DFT results

compound  system  method  remark  result
formation of [Cd(C₂H₃N₃)(H₂O)₅]²⁺ from [Cd(H₂O)₇]²⁺ and C₂H₃N₃ with release of 2 H₂O in aqueous solution  ligand, in any protonation state: 1,2,4-triazole  PBE0-D3(BJ)/SMD//B3LYP-D4 with 12 explicit outer waters  the same calculation in ωB97M-V/SMD missed its lab check; the method's mean absolute error on like measurements is 2.2 log units  log10 of the binding constant at 25 °C 5.1
reaction [Mg(H₂O)₆]²⁺ + NH₂OH ⇌ [Mg(NH₂OH)(H₂O)₅]²⁺ + H₂O in aqueous solution  ligand, in any protonation state: hydroxylamine  LC-ωPBE-D3(BJ)/SMD//B3LYP-D4 with no outer waters  the same calculation in ωB97M-V/SMD missed its lab check; the method's mean absolute error on like measurements is 8.8 log units  log10 of the binding constant at 25 °C -0.7
binding of the C₂H₃O₂⁻ anion to [Sn(H₂O)₅]²⁺ yielding [Sn(C₂H₃O₂)(H₂O)₃]⁺ + 2 H₂O in water  ligand, in any protonation state: acetate  r2SCAN-D4/SMD//B3LYP-D4 with 12 explicit outer waters  the same calculation in ωB97M-V/SMD missed its lab check; the method's mean absolute error on like measurements is 1.9 log units  log10 of the binding constant at 25 °C 1.6
reaction [Fe(H₂O)₆]²⁺ + NH₃ ⇌ [Fe(NH₃)(H₂O)₅]²⁺ + H₂O in aqueous solution  -  PBE0-D3(BJ)/SMD//B3LYP-D4 with no outer waters  the same calculation in ωB97M-V/SMD missed its lab check; the method's mean absolute error on like measurements is 8.8 log units  log10 of the binding constant at 25 °C 5.2
formation of [In(C₂F₃O₂)(H₂O)₅]²⁺ from [In(H₂O)₆]³⁺ and C₂F₃O₂⁻ in aqueous solution with release of H₂O  ligand, in any protonation state: trifluoroacetate  LC-ωPBE-D3(BJ)/SMD//B3LYP-D4 with no outer waters  the same calculation in ωB97M-V/SMD missed its lab check; the method's mean absolute error on like measurements is 8.8 log units  log10 of the binding constant at 25 °C 5.2
formation of [Au(NO₃)(H₂O)₃]²⁺ from [Au(H₂O)₄]³⁺ and NO₃⁻ in aqueous solution with release of H₂O  ligand, in any protonation state: nitrate  LC-ωPBE-D3(BJ)/SMD//B3LYP-D4 with no outer waters  the same calculation in ωB97M-V/SMD missed its lab check; the method's mean absolute error on like measurements is 8.8 log units  log10 of the binding constant at 25 °C 9.8
ligand exchange reaction [BiF₂(H₂O)₅]⁺ + F⁻ → [BiF₃(H₂O)₄] + H₂O in water  -  ωB97M-V/SMD//B3LYP-D4 with 12 explicit outer waters  this method missed its lab check; the method's mean absolute error on like measurements is 1.8 log units  log10 of the binding constant at 25 °C 3.0; standard Gibbs energy of reaction at 25 °C -17.3 kJ/mol
the aqueous equilibrium [MnCl2(H2O)4] + Cl⁻ ⇌ [MnCl3(H2O)2]⁻ + 2 H2O  -  r2SCAN-D4/SMD//B3LYP-D4 with 12 explicit outer waters  the same calculation in ωB97M-V/SMD missed its lab check; the method's mean absolute error on like measurements is 1.9 log units  log10 of the binding constant at 25 °C -3.3
HO₂⁻ binding to [Zn(HO₂)(H₂O)₅]⁺ in water to give [Zn(HO₂)₂(H₂O)₃] with release of 2 H₂O  ligand, in any protonation state: peroxide  LC-ωPBE-D3(BJ)/SMD//B3LYP-D4 with no outer waters  the same calculation in ωB97M-V/SMD missed its lab check; the method's mean absolute error on like measurements is 8.8 log units  log10 of the binding constant at 25 °C 10.4
the aqueous equilibrium [Cu(H2O)4]⁺ + CH3O3S⁻ ⇌ [Cu(CH3O3S)(H2O)3] + H2O  ligand, in any protonation state: methanesulfonate  r2SCAN-D4/SMD//B3LYP-D4 with no outer waters  the same calculation in ωB97M-V/SMD missed its lab check; the method's mean absolute error on like measurements is 8.8 log units  log10 of the binding constant at 25 °C 1.5
replacement of H₂O by F⁻ in aqueous [FeF₅(H₂O)]²⁻ to form [FeF₆]³⁻  -  LC-ωPBE-D3(BJ)/SMD//B3LYP-D4 with no outer waters  the same calculation in ωB97M-V/SMD missed its lab check; the method's mean absolute error on like measurements is 8.8 log units  log10 of the binding constant at 25 °C 4.6
aqueous-phase conversion of [In(H₂O)₆]³⁺ to [In(C₁₀H₈N₂)(H₂O)₄]³⁺ by uptake of neutral C₁₀H₈N₂ and loss of 2 H₂O  ligand, in any protonation state: 2,2′-bipyridine  ωB97M-V/C-PCM//B3LYP-D4 with no outer waters  the same calculation in ωB97M-V/SMD missed its lab check  log10 of the binding constant at 25 °C 16.1
addition of NH₃ to [Cu(NH₃)₅]²⁺ to form [Cu(NH₃)₆]²⁺ in aqueous solution  -  ωB97M-V/SMD//B3LYP-D4 with no outer waters  this method missed its lab check; the method's mean absolute error on like measurements is 8.1 log units  log10 of the binding constant at 25 °C -1.9; standard Gibbs energy of reaction at 25 °C 11.1 kJ/mol
formation of [Ru(C₃H₄N₂)(OH)(H₂O)₄]²⁺ from [Ru(H₂O)₆]³⁺ and C₃H₃N₂⁻ in aqueous solution with release of H₂O  ligand, in any protonation state: imidazole  r2SCAN-D4/SMD//B3LYP-D4 with 12 explicit outer waters  the same calculation in ωB97M-V/SMD missed its lab check; the method's mean absolute error on like measurements is 1.9 log units  log10 of the binding constant at 25 °C 27.3
aqueous-phase ligand exchange equilibrium [Cr(NH₃)(H₂O)₅]³⁺ + NH₃ ⇄ [Cr(NH₃)₂(H₂O)₄]³⁺ + H₂O  -  PBE0-D3(BJ)/SMD//B3LYP-D4 with no outer waters  the same calculation in ωB97M-V/SMD missed its lab check; the method's mean absolute error on like measurements is 8.8 log units  log10 of the binding constant at 25 °C 8.0
aqueous-phase ligand exchange equilibrium [Ga(C₃H₄N₂)(H₂O)₅]³⁺ + C₃H₄N₂ ⇄ [Ga(C₃H₄N₂)₂(H₂O)₄]³⁺ + H₂O  ligand, in any protonation state: imidazole  PBE0-D3(BJ)/SMD//B3LYP-D4 with 12 explicit outer waters  the same calculation in ωB97M-V/SMD missed its lab check; the method's mean absolute error on like measurements is 2.2 log units  log10 of the binding constant at 25 °C 4.0
formation of [Ga(C₃H₇NO₂)(OH)(H₂O)₄]²⁺ from [Ga(H₂O)₆]³⁺ and C₃H₆NO₂⁻ in aqueous solution with release of H₂O  ligand, in any protonation state: β-alaninate  PBE0-D3(BJ)/SMD//B3LYP-D4 with 12 explicit outer waters  the same calculation in ωB97M-V/SMD missed its lab check; the method's mean absolute error on like measurements is 2.2 log units  log10 of the binding constant at 25 °C 8.2
aqueous-phase ligand exchange equilibrium [Ru(H₂O)₆]³⁺ + C₂H₃N₃ ⇄ [Ru(C₂H₃N₃)(H₂O)₅]³⁺ + H₂O  ligand, in any protonation state: 1,2,4-triazole  ωB97M-V/SMD//B3LYP-D4 with 12 explicit outer waters  this method missed its lab check; the method's mean absolute error on like measurements is 1.8 log units  log10 of the binding constant at 25 °C 6.7; standard Gibbs energy of reaction at 25 °C -38.3 kJ/mol
reaction [Ru(NH₃)₅(H₂O)]²⁺ + NH₃ ⇌ [Ru(NH₃)₆]²⁺ + H₂O in aqueous solution  -  r2SCAN-D4/SMD//B3LYP-D4 with no outer waters  the same calculation in ωB97M-V/SMD missed its lab check; the method's mean absolute error on like measurements is 8.8 log units  log10 of the binding constant at 25 °C 6.7
binding of C₆H₅O₇³⁻ to [Mn(H₂O)₆]²⁺ in water to give [Mn(C₆H₅O₇)(H₂O)₄]⁻ and 2 H₂O  ligand, in any protonation state: citrate  PBE0-D3(BJ)/SMD//B3LYP-D4 with 12 explicit outer waters  the same calculation in ωB97M-V/SMD missed its lab check; the method's mean absolute error on like measurements is 2.2 log units  log10 of the binding constant at 25 °C 10.5
binding of the C₅H₇O₂⁻ anion to [Mn(H₂O)₆]²⁺ yielding [Mn(C₅H₇O₂)(H₂O)₄]⁺ + 2 H₂O in water  ligand, in any protonation state: acetylacetonate  LC-ωPBE-D3(BJ)/SMD//B3LYP-D4 with no outer waters  the same calculation in ωB97M-V/SMD missed its lab check; the method's mean absolute error on like measurements is 8.8 log units  log10 of the binding constant at 25 °C 14.0
the aqueous equilibrium [Al(H2O)6]³⁺ + Cl⁻ ⇌ [AlCl(H2O)5]²⁺ + H2O  -  r2SCAN-D4/SMD//B3LYP-D4 with 12 explicit outer waters  the same calculation in ωB97M-V/SMD missed its lab check; the method's mean absolute error on like measurements is 1.9 log units  log10 of the binding constant at 25 °C -5.3
binding of the C₅H₇O₂⁻ anion to [Sr(H₂O)₉]²⁺ yielding [Sr(C₅H₇O₂)(H₂O)₆]⁺ + 3 H₂O in water  ligand, in any protonation state: acetylacetonate  r2SCAN-D4/SMD//B3LYP-D4 with 12 explicit outer waters  the same calculation in ωB97M-V/SMD missed its lab check; the method's mean absolute error on like measurements is 1.9 log units  log10 of the binding constant at 25 °C 4.6
the aqueous equilibrium [Fe(H2O)6]³⁺ + P2O7⁴⁻ ⇌ [Fe(HP2O7)(OH)(H2O)3]⁻ + 2 H2O  ligand, in any protonation state: pyrophosphate  ωB97M-V/SMD//B3LYP-D4 with 12 explicit outer waters  this method missed its lab check; the method's mean absolute error on like measurements is 1.8 log units  log10 of the binding constant at 25 °C 15.8; standard Gibbs energy of reaction at 25 °C -90.1 kJ/mol